Simulation summary

formula; space group; theory; result
orthorhombic Hf2FeCo2; Immm; r²SCAN; maximum ρλ over the transport axes 21.4 ×10⁻¹⁶ Ω m²
orthorhombic LaIrCu4; Cmmm; r²SCAN; maximum ρλ over the transport axes 32.3 ×10⁻¹⁶ Ω m²
YCrAl11; C2/m; r²SCAN; maximum ρλ over the transport axes 34.4 ×10⁻¹⁶ Ω m²
TaAu4; I4/mmm; r²SCAN; maximum ρλ over the transport axes 13.4 ×10⁻¹⁶ Ω m²
orthorhombic BaCoAl4; Pmma; r²SCAN; maximum ρλ over the transport axes 28.9 ×10⁻¹⁶ Ω m²
orthorhombic W3RhB3; Cmcm; r²SCAN; maximum ρλ over the transport axes 21.7 ×10⁻¹⁶ Ω m²
tetragonal NbPt6Cu; P4/mmm; r²SCAN; maximum ρλ over the transport axes 13.1 ×10⁻¹⁶ Ω m²
FeCo7Ir2; P-1; r²SCAN; "maximum ρλ over the transport axes 12.7 ×10⁻¹⁶ Ω m²; transport spin polarization 38 %"
TiNiIr; P63/mmc; r²SCAN; maximum ρλ over the transport axes 12.9 ×10⁻¹⁶ Ω m²
tetragonal Sr2CuAu3Ge4; P-4m2; r²SCAN; maximum ρλ over the transport axes 22.7 ×10⁻¹⁶ Ω m²
monoclinic V6CS2; C2/m; r²SCAN; maximum ρλ over the transport axes 18.6 ×10⁻¹⁶ Ω m²
orthorhombic La6In5Bi; Immm; r²SCAN; maximum ρλ over the transport axes 24.5 ×10⁻¹⁶ Ω m²